{"compound": "GaLiS2", "space_group": "#33", "system": "(0 1 0)-oriented surface", "method": "r²SCAN+rVV10", "EA (semi-local DFT) [eV]": 3.06, "semilocal ionisation potential IP = E_vac − E_V [eV]": 6.72}
{"compound": "ordered Cd0.5Zn0.5Te0.25Se0.75", "space_group": "#5", "system": "(1 1 -1)-oriented surface", "method": "r²SCAN+rVV10", "EA (semi-local DFT) [eV]": 4.40, "semilocal ionisation potential IP = E_vac − E_V [eV]": 5.74}
{"compound": "BaRbPS4", "space_group": "#62", "system": "(1 0 1)-oriented surface", "method": "r²SCAN+rVV10", "EA (semi-local DFT) [eV]": 2.43, "semilocal ionisation potential IP = E_vac − E_V [eV]": 4.95}
{"compound": "Al2Sr3O6", "space_group": "#139", "system": "(0 0 1)-oriented surface", "method": "r²SCAN+rVV10", "EA (semi-local DFT) [eV]": 1.08, "semilocal ionisation potential IP = E_vac − E_V [eV]": 3.69}
{"compound": "perovskite CrSmO3", "system": "(1 2 1)-oriented surface", "method": "r2SCAN", "remark": "4f levels left out", "EA (semi-local DFT) [eV]": 2.86, "semilocal ionisation potential IP = E_vac − E_V [eV]": 5.36}
{"compound": "Cd2BaCl6", "space_group": "#162", "system": "(10-11)-oriented surface", "method": "r²SCAN+rVV10", "EA (semi-local DFT) [eV]": 3.26, "semilocal ionisation potential IP = E_vac − E_V [eV]": 7.90}
{"compound": "Bi2O6S", "space_group": "#15", "system": "(1 0 -1)-oriented surface", "method": "r²SCAN+rVV10", "remark": "about 0.9 eV more on a face of like energy", "EA (semi-local DFT) [eV]": 2.71, "semilocal ionisation potential IP = E_vac − E_V [eV]": 6.03}
{"compound": "chalcopyrite SnMgAs2", "system": "(1 1 0)-oriented surface", "method": "r²SCAN+rVV10", "remark": "about 0.3 eV less on a face of like energy", "EA (semi-local DFT) [eV]": 4.33, "semilocal ionisation potential IP = E_vac − E_V [eV]": 5.34}